Computed values

Calculations on Co4GaZr (F-43m) with DFT (r2SCAN) yield an intraband plasma frequency of 3.41 eV, an RMS Fermi velocity of 1.98 ×10⁵ m/s, a ρλ of 9.05 ×10⁻¹⁶ Ω m² and a spin polarization of the current of -13 %.

With DFT (r2SCAN), we obtain for Cu4Ga3SnY2 (P-4m2) a real part of the dielectric constant at a wavelength of 633 nm of -5.8 and an Im(ε) at 633 nm of 13.

Calculations on N6Ta3Zr (P2_1/m) with DFT (r2SCAN) (remark: metallic, and in good metals electrons carry most of the heat) yield a bulk modulus divided by modulus of rigidity of 1.96, a compressional wave velocity of 6.75 km s⁻¹, a vt of 3.72 km s⁻¹, an average elastic wave velocity vm of 4.14 km s⁻¹, a Debye temp. of 555 K and a minimal lattice thermal conductivity (k_min) of 1.6 W/(m K).

With DFT (r2SCAN), we obtain for AgMg8 (I4/mmm) a reflectivity for light of wavelength 450 nm of 90 %, a reflectivity for light of wavelength 550 nm of 90 %, a reflectivity for light of wavelength 633 nm of 89 % and a reflectivity for light of wavelength 650 nm of 89 %.